| Crystal | Space group | System | Theory | Remark | Specific surface energy [J/m²] |
|---|---|---|---|---|---|
| InAgAu$_2$ | I$\bar{4}$m2 | (100) face, 6.1-Å-thick slab | PBEsol | - | 1.05 |
| LuSF | R-3m | (11-20) surface, 3.9 Å film | r²SCAN | - | 0.58 |
| CuY$_5$Te$_4$ | I4/m | (110) face, 13.4-Å-thick slab | HSE06 | doubtful: it includes the strain energy of another functional's geometry | 0.54 |
| MoSi$_2$ | Pnma | (001) face, 12.5-Å-thick slab | HISS | doubtful: it includes the strain energy of another functional's geometry | 3.04 |
| In$_5$N$_2$P$_2$Sb | I$\bar{4}$m2 | (100) face, 5.9-Å-thick slab | LDA | doubtful: it includes the strain energy of another functional's geometry | 0.77 |
| MoNb$_2$Zr | P4/mmm | (110) face, 6.8-Å-thick slab | PBEsol | - | 2.25 |
| AlV$_3$Nb$_2$ | P6$_3$/mmc | (10$\bar{1}$0) face, 8.4-Å-thick slab | PET-MAD-S 1.6 (machine-learned potential) | - | 2.57 |
| Cu$_4$Au$_3$Rh | C2/m | (100) face, 6.0-Å-thick slab | r²SCAN | - | 1.57 |
| AuPd$_2$Zr$_2$ | Cmcm | (001) face, 4.9-Å-thick slab | EAM (force field) | - | 1.30 |
| imiterite HgAg$_2$S$_2$ | - | (010) face, 3.9-Å-thick slab | PBEsol+D3(BJ) | doubtful: it includes the strain energy of another functional's geometry | 0.97 |
| GeO$_2$ | Pnma | (100) face, 4.8-Å-thick slab | MACE-MPA-0+D3(BJ) (machine-learned potential) | - | 1.07 |
| NbTaTi$_2$N$_4$ | I4/mmm | (100) face, 8.6-Å-thick slab | PBEsol | - | 1.44 |
| Cu$_4$AgPt$_2$ | R3m | (11$\bar{2}$0) face, 4.0-Å-thick slab | HSE06 | doubtful: it includes the strain energy of another functional's geometry | 1.63 |
| Mn$_3$Nb$_2$Ta | P4/mmm | (110) face, 6.4-Å-thick slab | r²SCAN | - | 2.48 |
| Ga$_3$NiCo$_2$ | P4/mmm | (110) face, 5.9-Å-thick slab | r²SCAN | - | 1.67 |
| RbHS | P2$_1$/m | (010) face, 10.1-Å-thick slab | r²SCAN+D3(BJ) | - | 0.28 |
| GaPdRuHf | I$\bar{4}$m2 | (100) face, 10.5-Å-thick slab | r²SCAN+rVV10 | - | 2.37 |
| Y2Se2Te | Immm | (100) surface, 8.4 Å film | SCAN+rVV10 | doubtful: it includes the strain energy of another functional's geometry | 0.91 |
| Ta6Mo | R-3 | (10-10) surface, 10.5 Å film | r²SCAN+rVV10 | - | 3.18 |
| CdAg$_2$GeSeTe$_3$ | Cm | (010) face, 4.4-Å-thick slab | PBEsol | - | 0.33 |
| ZnSnO$_2$ | P$\bar{1}$ | (001) face, 22.2-Å-thick slab | PET-OMAD-S (machine-learned potential) | - | 0.31 |
| Y$_2$SSeH$_2$ | P$\bar{3}$m1 | (11$\bar{2}$0) face, 7.5-Å-thick slab | optB88-vdW | doubtful: it includes the strain energy of another functional's geometry | 1.25 |
| W$_3$Nb$_2$Ta | P4/mmm | (110) face, 9.1-Å-thick slab | HISS+SOC | doubtful: it includes the strain energy of another functional's geometry | 3.24 |
| Zn$_2$MgO$_3$ | Cc | (010) face, 9.6-Å-thick slab | r²SCAN | - | 1.33 |